Calculated properties

Task: estimate the r²SCAN+rVV10 result for monoclinic Tl$_{2}$PtBr$_{4}$Cl$_{2}$ [#12].
Answer: heat of formation -0.81 eV/atom

Task: estimate the r²SCAN result for trigonal Ba$_{3}$MgRe$_{2}$O$_{9}$ [#164].
Answer: heat of formation -2.58 eV/atom

Q: What does r²SCAN give for hexagonal CuZn$_{15}$ [#187]?
A: The heat of formation is -0.02 eV/atom.

Q: What does r²SCAN+rVV10 give for orthorhombic CsRb$_{2}$CaCl$_{5}$ [#71]?
A: The heat of formation is -2.48 eV/atom.

Q: What does r²SCAN give for tetragonal Y$_{4}$FeB$_{14}$ [#128]?
A: The heat of formation is -0.64 eV/atom.

Q: What does r²SCAN+U+rVV10 give for monoclinic RbNaFe$_{2}$Br$_{8}$ [#12]?
A: The heat of formation is -1.06 eV/atom.

Q: What does r²SCAN give for orthorhombic Mg$_{3}$In$_{4}$ [#65]?
A: The heat of formation is -0.12 eV/atom.

Task: estimate the r²SCAN result for RbKBeH4 [Cmcm].
Answer: heat of formation -0.33 eV/atom

Q: What does r²SCAN give for monoclinic AgSb$_{2}$S$_{4}$ [#15]?
A: The heat of formation is -0.18 eV/atom.

Task: estimate the r²SCAN result for tetragonal Rh$_{2}$PdSi [#123].
Answer: heat of formation -0.50 eV/atom

Task: estimate the r²SCAN result for tetragonal Pd$_{4}$Zn$_{2}$GaGe [#123].
Answer: heat of formation -0.49 eV/atom

Q: What does r²SCAN give for hexagonal Hf$_{3}$AuC$_{2}$ [#194]?
A: The heat of formation is -0.91 eV/atom.

Task: estimate the r²SCAN result for orthorhombic titanium dioxide [#62].
Answer: heat of formation -3.29 eV/atom
As measured, TiO2 (phase not stated) has a formation enthalpy of -944 kJ/mol (298 K).

Q: What does r²SCAN+rVV10 give for monoclinic Fr$_{2}$KCu$_{2}$Cl$_{6}$ [#12]?
A: The heat of formation is -1.57 eV/atom.

Task: estimate the r²SCAN result for hexagonal Pd$_{5}$In [#189].
Answer: heat of formation -0.33 eV/atom

Task: estimate the r²SCAN+rVV10 result for cubic yttrium platinum bismuthide [#216].
Answer: heat of formation -1.16 eV/atom

Task: estimate the r²SCAN+rVV10 result for monoclinic Tl$_{2}$TiS$_{3}$ [#11].
Answer: heat of formation -1.00 eV/atom

Task: estimate the r²SCAN+U result for monoclinic LiPaMoO$_{4}$ [#12].
Answer: heat of formation -2.72 eV/atom

Task: estimate the r²SCAN+rVV10 result for monoclinic La$_{4}$Bi$_{2}$AsN$_{2}$ [#12].
Answer: heat of formation -1.38 eV/atom

Task: estimate the r²SCAN+rVV10 result for rhombohedral CsRb$_{2}$SbI$_{6}$ [#146].
Answer: heat of formation -1.15 eV/atom

Task: estimate the r²SCAN+rVV10 result for monoclinic C$_{16}$H$_{12}$N$_{2}$O$_{5}$Pb [#15].
Answer: heat of formation -0.30 eV/atom

Task: estimate the r²SCAN result for orthorhombic Mg$_{3}$Au$_{2}$Zn$_{9}$ [#71].
Answer: heat of formation -0.13 eV/atom

Task: estimate the r²SCAN+U result for rhombohedral Ca$_{2}$MnPuO$_{6}$ [#148].
Answer: heat of formation -2.93 eV/atom

Q: What does r²SCAN give for cubic Sm$_{3}$Ni$_{6}$Ga$_{2}$ [#229]?
A: The heat of formation is -0.48 eV/atom.

Task: estimate the r²SCAN result for cubic Fr$_{2}$KEuF$_{6}$ [#225].
Answer: heat of formation -3.36 eV/atom

Q: What does r²SCAN+rVV10 give for LiRhCl4 [P2/m]?
A: The heat of formation is -1.31 eV/atom.

Q: What does r²SCAN give for tetragonal TiTaWRh [#99]?
A: The heat of formation is -0.41 eV/atom.

Q: What does r²SCAN+U give for Li2MgCoCl6 [R3]?
A: The heat of formation is -1.76 eV/atom.

Q: What does r²SCAN+rVV10 give for triclinic C$_{22}$H$_{14}$O$_{3}$ [#2]?
A: The heat of formation is -0.10 eV/atom.

Q: What does r²SCAN+rVV10 give for orthorhombic SrIn$_{2}$Se$_{4}$ [#70]?
A: The heat of formation is -1.21 eV/atom.

Task: estimate the r²SCAN result for trigonal Ta$_{7}$Nb$_{2}$ [#164].
Answer: heat of formation 0.00 eV/atom

Q: What does r²SCAN+U give for LuNiO3 [Imma]?
A: The heat of formation is -2.41 eV/atom.